Task: estimate the r2SCAN result for Sc4P2SbAsO16 [#71] (+1.2% strain applied along the [010] axis).
Answer: V/N 10.5 A^3/atom

Q: What does vdW-DF-cx give for In3GaAl2As6 [Cm]?
A: The V/N is 25.6 A^3/atom.

Task: estimate the r2SCAN result for K2SnBr6 [#225] (constrained to the K2SnCl6 lattice).
Answer: theoretical minimum direct energy gap 1.241 eV

Task: estimate the PBEsol result for Fe4CoNi15 [P4/mmm] (-2% uniaxial strain along [110]).
Answer: average lateral strain 0.558 %

Task: estimate the r2SCAN result for MoPd4Ni3 [I4/mmm] (at 6 GPa).
Answer: magnetization M 0.20 μB per atom

Task: estimate the PET-OMAD-S (machine-learned potential) result for Cd2Hg2ZnSe5 [#119] (+2% strain applied along the [001] axis).
Answer: strain energy per atom 0.893 meV atom⁻¹ and σ (uniaxial, tension positive) 0.547 GPa

Q: What does PET-OMat-S (machine-learned potential) give for NaScTe2 [R-3m]?
A: The V/N is 29.4 A^3/atom.

Task: estimate the MS2 result for ordered Ba0.75Ca0.25Te [#123].
Answer: theoretical minimum direct energy gap 1.736 eV

Task: estimate the LDA result for ZnIrF6 [R-3].
Answer: V/N 10.9 A^3/atom

Q: What does HSE12s give for CrPt3S8 [#12]?
A: The magnetization M is 0.22 μB per atom.

Q: What does SevenNet-0 (machine-learned potential) give for Li3AuTe2 [I4132]?
A: The K_0 is 11 GPa.

Task: estimate the HSE03 result for Ca2GeS3 [#15].
Answer: E_onset (α = 10 μm⁻¹) 2.931 eV, reflectivity R(λ = 589 nm) 23.15 %, real refractive index (589 nm) 2.854, imaginary refractive index (589 nm) 0.000, real refractive index (193 nm) 1.411 and imaginary refractive index (193 nm) 1.832

Task: estimate the r2SCAN result for Ni2Pt2Al5Si3 [#42].
Answer: unit-cell edge length a 7.894 Å, b-axis lattice constant 7.920 Å, cell length c 11.66 Å, mass density 6.619 g/cm3 and nearest-neighbor distance averaged over all atoms 2.400 Å

Q: What does rev-vdW-DF2 give for UNi2P2 [I4/mmm] (+2.25% uniaxial strain along [110])?
A: The magnetization M is 0.35 μB per atom.

Task: estimate the HSE06 result for Cu4CdHgI8 [Amm2].
Answer: V/N 34.3 A^3/atom

Task: estimate the r2SCAN result for Ca2MnSe3 [Cmcm] (spins alternating (001) planes).
Answer: magnetization M 0.00 μB per atom